Ag2Nb4O11 (Cc)
functional: r2SCAN
G: 38 GPa
E-modulus: 106 GPa